When CuGa2Se3Cl (Cm) is calculated with r2SCAN, the clamped-ion permittivity ε_∞ computed with the r2SCAN functional is 6.53.

When F3 O3 P1 Te1 (P41, No. 76) is calculated with r2SCAN, the clamped-ion permittivity ε_∞ computed with the r2SCAN functional is 2.26.

When Bi2 Ca1 Se4 (R-3m, No. 166) is calculated with r2SCAN, the clamped-ion permittivity ε_∞ computed with the r2SCAN functional is 10.93.

When rynersonite (CaTa2O6) is calculated with r2SCAN, the clamped-ion permittivity ε_∞ computed with the r2SCAN functional is 4.56.

We ran r2SCAN on Cu2BeTiS4 (P-42m) and found that its clamped-ion permittivity ε_∞ computed with the r2SCAN functional is 8.75.

We ran r2SCAN on O4 Ta1 Tl1 (Pnc2, No. 30) and found that its clamped-ion permittivity ε_∞ computed with the r2SCAN functional is 5.45.

We ran r2SCAN on MgIn2S4 (Imma) and found that its clamped-ion permittivity ε_∞ computed with the r2SCAN functional is 6.22.

We ran r2SCAN on H8 N2 Se4 (C2, No. 5) and found that its clamped-ion permittivity ε_∞ computed with the r2SCAN functional is 4.49.